Calculated properties

HgNi2Se3 (P-3m1) / r²SCAN+rVV10 (remark: with most of the surface rearranged) / Wulff-shape surface energy Σγ_hkl A_hkl/ΣA_hkl 0.732 J/m^2 / fractional area of the dominant set of symmetry-equivalent faces on the Wulff polyhedron 35 % / equilibrium morphology flatness 1.88 / elongation of the equilibrium crystal habit 1 / Wulff shape sphericity Ψ 0.88 / 5 nm particle formation energy -0.236 eV atom⁻¹
Ti5Hg2C3 (R-3m) / r²SCAN / Wulff-shape surface energy Σγ_hkl A_hkl/ΣA_hkl 1.88 J/m^2 / fractional area of the dominant set of symmetry-equivalent faces on the Wulff polyhedron 34 % / equilibrium morphology flatness 1.03 / elongation of the equilibrium crystal habit 1 / Wulff shape sphericity Ψ 0.91 / 5 nm particle formation energy -0.546 eV atom⁻¹
La4As3 (I-43d), face: (3 1 0) / r²SCAN / Wulff-shape surface energy Σγ_hkl A_hkl/ΣA_hkl 0.93 J/m^2 / equilibrium morphology flatness 1 / elongation of the equilibrium crystal habit 1 / Wulff shape sphericity Ψ 0.98 / 5 nm particle formation energy -1.336 eV atom⁻¹
MnFeB2 (P21/m) / r²SCAN / Wulff-shape surface energy Σγ_hkl A_hkl/ΣA_hkl 2.421 J/m^2 / fractional area of the dominant set of symmetry-equivalent faces on the Wulff polyhedron 35 % / equilibrium morphology flatness 1.05 / elongation of the equilibrium crystal habit 1.09 / Wulff shape sphericity Ψ 0.92 / 5 nm particle formation energy -0.201 eV atom⁻¹